tetragonal Co2 Cu1 (space group I4/mcm, tetragonal); PBEsol; lattice parameter a: 5.508 angstrom; unit-cell edge length c: 4.477 angstrom; mass density: 8.873 g/cm^3; nearest-neighbor distance averaged over all atoms: 2.216 angstrom
As2Te2Se, sheet; PBEsol; electron affinity: 4.08 eV
tetragonal Ni1 O6 Si1 Y2 (space group P4/mmm, tetragonal); PBE; ΔE_f: -2.49 eV/atom
orthorhombic H2 Mg2 O5 Si1 (space group Imm2, orthorhombic), +2% equibiaxial strain in (001), other strain components zero; r2SCAN; strain energy: 5.119 meV/atom; avg. in-plane stress (+ = tension): 3.881 GPa
monoclinic ordered Sc0.75Ga0.25N (space group Pm, monoclinic); PBE; volume per atom: 13.1 A^3/atom
tetragonal Cd2 Ce1 In3 Rh1 (space group P-4m2, tetragonal); PBEsol; volume per atom: 22.6 A^3/atom
BaSrTi2O6 (space group Cm), +5.4% shear strain between [100] and [010]; PBE; electron band mass: 0.78 mₑ
orthorhombic Ir2 Se3 (space group Pbcn, orthorhombic), +1.5% isotropic strain within the (001) plane; PBEsol; distance from Ir to its farthest first-shell neighbor: 2.537 angstrom; strain perpendicular to the (001) plane: -1.332 %
ZrSiO4 (space group Cmmm); PBEsol; lowest zone-centre optic mode frequency (negative when imaginary): 133.7 1/cm; ε_∞ (isotropic average): 4.588; static refractive index n(0) averaged over directions: 2.142 [expt.: ZrSiO4 (phase not stated): electronic permittivity = 3.8 (from refractive index squared); ZrSiO4 (zircon, I41/amd): refractive index = 1.94 (at 589 nm, mean over optical directions)]
rhombohedral Co1 Pd1 (space group R-3m, rhombohedral); AM05; volume per atom: 12.7 A^3/atom
Cd2SSe (space group R3m), +1% biaxial strain in the (0001) plane; PBE; lattice parameter a: 4.331 angstrom; unit-cell edge length c: 83.44 angstrom; mass density: 4.938 g/cm^3; nearest-neighbor distance averaged over all atoms: 2.614 angstrom; shortest Cd–neighbor distance in the first coordination shell: 2.571 angstrom; distance from Cd to its farthest first-shell neighbor: 2.687 angstrom
TaSi2CGe2 (space group P3m1), at 12 GPa; PBEsol (remark: doubtful: the cells may differ in a second way, such as a distortion that only some of them made, so their differences needn't come from the stated change); ΔV/V: -8.025 %